First-principles data

Rb2CaMgF6 (Fm-3m) / HSE06+BSE / EB of the lowest-lying direct exciton: 1.414 eV / refractive index at 589 nm including excitonic effects: 1.519
Ca₃Zn₃BiAs₂H₃ (R3, No. 146) / PET-OMat-S (machine-learned potential) / lowest zone-centre optic mode frequency (negative when imaginary): 59.86 cm-1
Be₂CdSSe₂ (Cmc2₁, No. 36), in the unit cell of Be₂ZnSSe₂ / r²SCAN (remark: without LO-TO splitting) / highest optical phonon frequency at Γ: 589 cm-1
Mg2Zr2Hg (I4/mmm) / OFR2 / calculated energy gap: 0.0 eV